First-principles data

[DFT (r2SCAN)] a-InGaZnO4 obtained at a quenching rate of 270 K ps⁻¹, O atom (bonded to 1 In and 2 Ga; 1.62 Å from the defect) at an O vacancy (charge +2; the missing O was bonded to 2 In and 1 Ga; nearest metals Ga at 1.9 Å, In at 2.4 Å, In at 2.6 Å, Ga at 3.5 Å and Ga at 3.5 Å) (remark: not checked against measurements; a learned potential made the glass; without the cell's charged background, about 0.2 eV higher per unit of positive charge; with the core hole its sign may differ): O 1s BE shift (initial state only) vs. mean O BE of the defect-free film = 0.93 eV, initial-state O 1s core-level shift (CLS) from the same atom's binding energy in the pristine structure = 0.83 eV